elemental silicon (Si) in Fd-3m, cubic, perfect 60° dislocation with an interstitial V at its core,, Burgers vector 1/2⟨110⟩, line along ⟨110⟩, glide plane (111), core structure: glide set, with a 5/7 ring and its core atoms paired along the line, one defect per 15.4 Å of line | HSE06 on r2SCAN geometries (remark: not checked against measurements) | most stable charge state at the dislocation core with the Fermi level at mid-gap: 1 e | thermodynamically stable defect charge state in bulk, midgap Fermi level: 1 e | (+2/+1) transition level above the bulk valence band maximum for the defect at the dislocation core: 0.43 eV | charge transition level ε(+2/+1) in the bulk, relative to the VBM: 0.44 eV | charge transition level ε(+1/0) in the bulk, relative to the VBM: 1.00 eV
an extra La atom in amorphous Ta3N5, Fermi level at mid-gap | r2SCAN+rVV10 on r2SCAN geometries (remark: not checked against measurements; a learned potential made the glass) | most stable charge state: 3 e
an extra Co atom in amorphous TiSi2O6, Fermi level at mid-gap | r2SCAN+rVV10 on r2SCAN geometries (remark: not checked against measurements; a learned potential made the glass) | most stable charge state: 2 e
aluminium arsenide (AlAs) in F-43m, cubic, Cu in an interstitial site at the Al core of the perfect 60° dislocation, Burgers vector 1/2⟨110⟩, line along ⟨110⟩, glide plane (111), core structure: glide set, with a 5/7 ring and a single period, one defect per 16.1 Å of line | HSE06 on r2SCAN geometries (remark: not checked against measurements) | most stable charge state at the dislocation core with the Fermi level at mid-gap: -1 e | thermodynamically stable defect charge state in bulk, midgap Fermi level: 1 e
gallium(III) antimonide (GaSb) in F-43m, cubic, Ga vacancy at the Ga-core 30° Shockley partial, Burgers vector 1/6⟨112⟩, line along ⟨110⟩, glide plane (111), core structure: glide set, with its core atoms paired along the line, one defect per 17.3 Å of line | HSE06 on r2SCAN geometries (remark: not checked against measurements; an electronic state is unsure) | most stable charge state at the dislocation core with the Fermi level at mid-gap: -1 e | thermodynamically stable defect charge state in bulk, midgap Fermi level: -3 e | charge transition level ε(0/-1) in the bulk, relative to the VBM: 0.11 eV | charge transition level ε(-1/-2) in the bulk, relative to the VBM: 0.21 eV | charge transition level ε(-2/-3) in the bulk, relative to the VBM: 0.38 eV
gallium mononitride (GaN) in P63mc, hexagonal, substitutional Cr on the Ga site at a perfect basal ⟨a⟩ screw dislocation, Burgers vector 1/3⟨11-20⟩, line along ⟨11-20⟩, core structure: shuffle set, in the middle of a six-membered ring, one defect per 12.7 Å of line | HSE06 on r2SCAN geometries (remark: not checked against measurements) | most stable charge state at the dislocation core with the Fermi level at mid-gap: 0.00 e | thermodynamically stable defect charge state in bulk, midgap Fermi level: 1 e | (+1/0) transition level above the bulk valence band maximum for the defect at the dislocation core: 1.25 eV | (0/-1) transition level above the bulk valence band maximum for the defect at the dislocation core: 2.48 eV | charge transition level ε(+1/0) in the bulk, relative to the VBM: 2.01 eV | charge transition level ε(0/-1) in the bulk, relative to the VBM: 3.05 eV
added Rh atom in a-Ge2As3Se5, Fermi level at mid-gap | DD-PBE0 on r2SCAN geometries (remark: not checked against measurements; a learned potential made the glass; no lower charge was tried; the guest binds to a flaw of the glass in some cells) | most stable charge state: -1 e
added Co atom in a-Ge2As3Se5, Fermi level at mid-gap | PBEsol on r2SCAN geometries (remark: not checked against measurements; a learned potential made the glass; the guest binds to a flaw of the glass in some cells) | most stable charge state: 0.00 e
added W atom in a-LaAlO3, Fermi level at mid-gap | HSE06 on r2SCAN geometries (remark: not checked against measurements; a learned potential made the glass) | most stable charge state: 4 e
an extra Mg atom in amorphous ZrO2, Fermi level at mid-gap | r2SCAN+rVV10 on r2SCAN geometries (remark: not checked against measurements; a learned potential made the glass) | most stable charge state: 2 e
carborundum (SiC) in F-43m, cubic, substitutional As on the Si site at the Si core of a Lomer dislocation, Burgers vector 1/2⟨110⟩, line along ⟨110⟩, glide plane (001), core structure: 5/7 ring, one defect per 12.3 Å of line | HSE06 on r2SCAN geometries (remark: not checked against measurements; the crystal between the cell's cores is strongly sheared) | most stable charge state at the dislocation core with the Fermi level at mid-gap: 1 e | thermodynamically stable defect charge state in bulk, midgap Fermi level: 1 e
germanium (Ge) in Fd-3m, cubic, substitutional In on the Ge site at the 90° Shockley partial dislocation, Burgers vector 1/6⟨112⟩, line along ⟨110⟩, glide plane (111), core structure: glide set, with the double-period reconstruction, one defect per 16.1 Å of line | HSE06 on r2SCAN geometries (remark: not checked against measurements; an electronic state is unsure) | most stable charge state at the dislocation core with the Fermi level at mid-gap: -1 e | thermodynamically stable defect charge state in bulk, midgap Fermi level: -1 e
added Ni atom in a-GeS2, Fermi level at mid-gap | r2SCAN (remark: not checked against measurements; a learned potential made the glass; the guest binds to a flaw of the glass in some cells) | most stable charge state: 0.00 e